DFT results

formula  symmetry  system  method  remark  result
vacant O site near the boundary between HfO<sub>2</sub> and GaN(0001)  -  HfO<sub>2</sub>/GaN interface #2 (N-polar, (000-1)), 2.1 Å on the amorphous HfO<sub>2</sub> side, bonded to 3 Hf  HISS  one site in one model; a lower structure may be missing; the same calculation in HSE06 missed its lab check  energy of the +2/+1 transition level relative to the valence-band edge of GaN 2.86 eV
lateral Cl diffusion within the coincidence-lattice interface of Ir(111) on N-terminated TiN(111)  -  surface cell ratio 16:13, misorientation 13.9°, ε1 = 0.8% and ε2 = 0.8% in TiN  RPBE  the same calculation in r2SCAN missed its lab check; an idealized interface  [-101] diffusion activation energy, migration plus any defect formation 2.49 eV; [1-21] diffusion activation energy, migration plus any defect formation 2.49 eV; activation energy in the easiest direction minus the bulk value -0.49 eV; difference between grain-boundary and bulk activation energies plus segregation energy (lowest-barrier direction) -4.17 eV
h-BN  P63/mmc  C on B's site next to Mg on B's site, at the measured lattice, charge +1, spin 1/2, about C1 symmetry, nucleus: N with 2 B at 1.42 to 1.43 Å and 1 Mg at 1.97 Å, with the most spin  r2SCAN on HSE06 geometries  in a test radical the isotropic part was over 25% off the all-electron value  ¹⁴N Fermi contact hyperfine constant 53.6 MHz; axial part b of the ¹⁴N hyperfine interaction (A∥ = a<sub>iso</sub> + 2b) 27.3 MHz
SiO<sub>2</sub> on strained Si<sub>0.5</sub>Ge<sub>0.5</sub>(001), lattice-matched in-plane to Si  -  Si dangling bond (backed by two Si and one Ge, a centre of the Pb family) near the interface, 0.9 Å into the Si0.5Ge0.5 from interface 1, total charge 0, reaction: Si• + HCl → Si-Cl + H  HISS  one path at one site in one model; the released atom ends up bonded, not free; not checked against measurements  energy of the initial state with respect to the neutral dangling bond plus free HCl 0.51 eV